SnCdPb2Te4 (space group R-3m) / PBEsol / shear modulus (Hill average): 19.90 GPa / Young's modulus (Hill average): 52.46 GPa / elastic constant C11: 73.64 GPa / elastic constant C12: 32.42 GPa / elastic constant C13: 38.48 GPa / elastic constant C33: 66.67 GPa
Ca2Si (dicalcium silicide) (space group Fm-3m) / r²SCAN / lowest optical phonon at the zone centre (negative if imaginary): 194.0 cm⁻¹